Computed values

HSE06@PBE run on hexagonal zinc selenide, (10-10) face, t_film = 6.9 Å finished: computed electronic band gap = 2.87 eV; vs expt.: bulk ZnSe (wurtzite, P63mc): band gap 2.8 eV
HSEsol run on rhombohedral Al3InAsSb3 in R3m, rhombohedral, (11-20) face, t_film = 17.3 Å finished: computed electronic band gap = 0.90 eV
PBEsol run on trigonal cadmium mercury sulfide CdHg2S3 in P3m1, trigonal finished: computed electronic band gap = 0.00 eV
HSE06 run on orthorhombic tungsten molybdenum silicide WMo2Si6 in C222, orthorhombic, (001) face, t_film = 19.9 Å (remark: doubtful: the step to a band edge, which was taken from another method's bands, may not hold here) finished: computed electronic band gap = 0.00 eV